Simulation summary

HSE06+D3(BJ)-ATM gives the (11-20) surface of Ga2PAs (space group R3m, #160) (film thickness 9.7 Å) a calculated energy band gap of 1.41 eV. Measurements on bulk GaP0.5As0.5 (alloy, F-43m) find a band gap of 2.05 eV.

r2SCAN+D3(BJ) gives the (001) surface of rock-salt RbCl (space group Fm-3m) (13.1 Å film) (remark: doubtful: it includes the strain energy of another functional's geometry) a surface energy of 0.19 J m-2.

DFT-PBEsol gives the (100) surface of In3NPAs (space group Imm2, #44) (film thickness 4.0 Å) an ionisation energy of 4.73 eV.

DFT (r2SCAN) gives Cs3SbAsI9 (space group P3m1) a ΔH_f of -1.14 eV atom⁻¹.

DFT-PBEsol gives NbTiBa2O6 (space group P4/mmm, #123) a cell parameter a of 4.027 angstrom and a lattice constant c of 8.042 angstrom.

DFT (LDA) gives a neutral hafnium vacancy (site 3 of 3) in ZrHf5N6 (space group P2/m, #10) (24-atom supercell) a density of states within about 0.4 eV of the Fermi energy of 0.245 states/eV per atom.

DFT (LDA) predicts that B4N2PAs (space group P3m1) (remark: doubtful: it includes the strain energy of another functional's geometry) has a ΔH_f of -0.25 eV atom⁻¹.

DFT-PBEsol predicts that the (100) surface of PdCo3 (space group Imm2, #44) (film thickness 7.7 Å) has an average nearest-neighbor distance of 2.383 angstrom, a height difference between the highest and lowest nuclei in the film of 6.791 angstrom and a shortest interatomic distance of 2.317 angstrom.

DFT-PBEsol predicts that the (10-10) surface of wurtzite LiBr (film thickness 3.6 Å) has an average nearest-neighbor distance of 2.440 angstrom, a height difference between the highest and lowest nuclei in the film of 1.657 angstrom and a shortest interatomic distance of 2.440 angstrom.

DFT (r2SCAN) predicts that Mg (space group Fm-3m, #225) has a cell parameter a of 4.488 angstrom, a mass density of 1.786 g/cm^3, an average nearest-neighbor distance of 3.173 angstrom and a shortest interatomic distance of 3.173 angstrom. Experiment gives Mg (hex, P63/mmc) a density of 1.74 g/cm³.

PBE+D3(BJ) predicts that the (11-20) surface of AlB2-type MgB2 (film thickness 4.6 Å) has a work function of 4.35 eV.

DFT-PBEsol gives iron-site cobalt in Heusler SnFe2Ti (25% Co-doped) a cell parameter a of 5.973 angstrom, an avg. dopant–NN distance (8 neighbors) of 2.586 angstrom and an atomic volume change ΔΩ/Ω_0 of 0.624 %.

HSEsol gives the (11-20) surface of Al3NPAs (space group P3m1, #156) (film thickness 5.5 Å) a CBM depth below vacuum of 4.38 eV.

DFT (r2SCAN) predicts that the (010) surface of AlNbO4 (space group Pnc2) (11.5 Å film) has an ionisation energy of 7.59 eV.

MACE-MPA-0 (machine-learned potential) gives Al4As3P (space group P-43m, #215) a cell volume per atom of 22.6 Å3/atom.

PBEsol+D3 predicts that a neutral aluminum interstitial in AlIn4PAs4 (space group Cm, #8) (30-atom supercell) (remark: doubtful: the moment doesn't fit the electron count, so bands are partly filled on this k-mesh) has a M_tot per cell of 0.535 μ_B and a largest atomic spin magnetic moment of 0.019 μ_B.